Calculated properties

In experiments on SiC (21R, R3m) at ambient pressure, a = 3.08, c = 52.89 Å. In experiments on SiC (α, P63mc) at ambient pressure, the density is 3.17 g/cm³ (ceramic, sintered with B and Al additions, about 99% dense). Calculations on 24R-SiC in R3m (at 16 GPa) with DFT-PBE yield a lattice parameter a of 3.028 Å, a c-axis lattice parameter of 59.40 Å, a ρ of 3.388 g/cm3, a mean NN distance of 1.854 Å, a distance from silicon to the closest atom in its first coordination shell of 1.853 Å and a longest center-to-vertex distance in the Si coordination polyhedron of 1.861 Å. Calculations on Cu6ZnGe in #187 (+1% uniaxial strain along [0001]) with DFT-PBEsol yield a lattice parameter a of 5.135 Å, a c-axis lattice parameter of 4.224 Å, a ρ of 8.942 g/cm3, a mean NN distance of 2.552 Å, a distance from germanium to the closest atom in its first coordination shell of 2.567 Å and a longest center-to-vertex distance in the Ge coordination polyhedron of 2.590 Å. Measurements on CdAl2S4 (Fd-3m) find a = 10.24 Å (spinel, metastable high-pressure phase) and a density of 3.65 g/cm³ (spinel, metastable high-pressure phase, X-ray density). With DFT-PBEsol, we obtain for spinel cadmium aluminum sulfide in #227 a lattice parameter a of 10.25 Å, a ρ of 3.631 g/cm3 and a mean NN distance of 2.433 Å. With PBE+D3(BJ), we obtain for WMoS4 in #164 (+1% biaxial strain in the (0001) plane) a lattice parameter a of 3.183 Å, a c-axis lattice parameter of 24.15 Å, a ρ of 6.393 g/cm3, a mean NN distance of 2.410 Å, a distance from tungsten to the closest atom in its first coordination shell of 2.414 Å and a longest center-to-vertex distance in the W coordination polyhedron of 2.414 Å. With PBE+U, we obtain for CsK3Cr2F12 in P-4m2 a lattice parameter a of 6.175 Å and a c-axis lattice parameter of 8.436 Å. Calculations on TaPtS4 in C2/m (at 1 GPa) with PBE+D3(BJ) yield a lattice parameter a of 12.31 Å, a cell parameter along the b axis of 3.476 Å, a c-axis lattice parameter of 5.947 Å, a ρ of 7.503 g/cm3, a mean NN distance of 2.422 Å and a mean Ta-site bond distance (CN = 6) of 2.457 Å. With DFT-PBE, we obtain for TaWN2 in P3m1 (+1% biaxial strain in the (11-20) plane) a lattice parameter a of 3.076 Å, a c-axis lattice parameter of 6.263 Å, a ρ of 12.86 g/cm3, a mean NN distance of 1.988 Å, a distance from tungsten to the closest atom in its first coordination shell of 1.974 Å and a longest center-to-vertex distance in the W coordination polyhedron of 2.116 Å. With DFT-PBE, we obtain for WMoN2 in #44 (+2.4% uniaxial strain along [010]) a lattice parameter a of 2.854 Å, a cell parameter along the b axis of 5.896 Å, a c-axis lattice parameter of 14.84 Å, a ρ of 12.28 g/cm3, a mean NN distance of 2.191 Å and a distance from nitrogen to the closest atom in its first coordination shell of 2.174 Å. Measurements on KF (Fm-3m) at ambient pressure find a = 5.35 Å (single crystal) and a density of 2.5 g/cm³ (given as relative density). Calculations on potassium fluoride in #225 (at 7.5 GPa) with DFT-r2SCAN yield a lattice parameter a of 5.066 Å, a ρ of 2.968 g/cm3, a mean NN distance of 2.533 Å, a distance from fluorine to the closest atom in its first coordination shell of 2.533 Å, a longest center-to-vertex distance in the F coordination polyhedron of 2.533 Å and a volume strain ε_V of -13.49 %. With DFT-PBE, we obtain for Ni2CuSn in #216 a lattice parameter a of 6.005 Å, a ρ of 9.193 g/cm3 and a mean NN distance of 2.600 Å. With DFT-PBEsol, we obtain for Mn2SSe in #187 (+1% uniaxial strain along [1-100]) a lattice parameter a of 3.540 Å, a c-axis lattice parameter of 5.937 Å, a ρ of 5.722 g/cm3, a mean NN distance of 2.491 Å, a distance from selenium to the closest atom in its first coordination shell of 2.576 Å and a longest center-to-vertex distance in the Se coordination polyhedron of 2.584 Å. Calculations on VW2NbS8 in #156 with PBE+D3(BJ) yield a lattice parameter a of 3.187 Å, a c-axis lattice parameter of 23.84 Å, a ρ of 6.082 g/cm3, a mean NN distance of 2.405 Å, a distance from vanadium to the closest atom in its first coordination shell of 2.353 Å and a longest center-to-vertex distance in the V coordination polyhedron of 2.357 Å.